First-principles data

PtCuW₂ [Pmmm] / optB88-vdW / formation energy from the elements: 0.1 eV atom⁻¹
RuNbTa₂N₄ [Pmm2] / HSE / formation energy from the elements: -0.7 eV atom⁻¹
Cr₅Ti [C2/m] / RPA@r2SCAN / formation energy from the elements: 0.0 eV atom⁻¹
Li₄W₃Ta₃ [Amm2] / GGA-PBEsol / formation energy from the elements: 0.5 eV atom⁻¹
Te2O2I7Br [P1] / r2SCAN+rVV10 / formation energy from the elements: -0.5 eV atom⁻¹
RhMnCaP₂ [I4̄m2] / HSE / formation energy from the elements: -0.6 eV atom⁻¹
GaIn₂La₃ [P3̄m1] / LDA (remark: doubtful: it includes the strain energy of another functional's geometry) / formation energy from the elements: -0.5 eV atom⁻¹
PbCd₂S₂Se [P1] / PET-OMAD-S (machine-learned potential) / formation energy from the elements: -0.5 eV atom⁻¹
InGa2AlAs4 [I-42m] / rVV10 / formation energy from the elements: -0.3 eV atom⁻¹
Cu₂Sc [P6/mmm] / optB88-vdW (remark: doubtful: it includes the strain energy of another functional's geometry) / formation energy from the elements: -0.3 eV atom⁻¹
V₂Ba₃O₈ [R3̄m] / OFR2 / formation energy from the elements: -3.0 eV atom⁻¹
K₂SiGeH₆ [Pm] / SCAN+rVV10 / formation energy from the elements: -0.2 eV atom⁻¹